Simulation summary

HfIr3Co3As4 (Amm2) by WC (remark: doubtful: it includes the strain energy of another functional's geometry) → ΔEf -0.27 eV per atom
monoclinic Bi2InSbTe6 (Cm), 2D sheet, 1 ML by HSE06 hybrid DFT (remark: doubtful) → EA 4.41 eV
trigonal Sc5InN6 (P-3m1) by GGA-PBEsol → single-crystal elastic constant C13 101.1 GPa, single-crystal elastic constant C33 411.9 GPa, single-crystal elastic constant C44 126.7 GPa, polycrystalline Poisson's ratio ν (Hill average) 0.220
trigonal MoCrC2 (P-3m1) by GGA-PBEsol → atomic volume 9.2 Å^3/atom